{"compound": "LaY2Pt", "space_group": "Cmcm", "method": "DFT-r2SCAN", "resistivity times mean free path along worst axis [×10⁻¹⁶ Ω m²]": 29.9, "spin polarisation of current [%]": 9}
{"compound": "NaMn(CN)3", "space_group": "R-3", "method": "r²SCAN shifted to the HSE06 gap", "refractive index at long wavelengths": 1.93, "electronic permittivity": 3.73, "refractive index at 589 nm": 2.28, "birefringence at long wavelengths": 0.244, "birefringence at 589 nm": 0.645, "onset of direct absorption at 1 per μm [eV]": 2.15}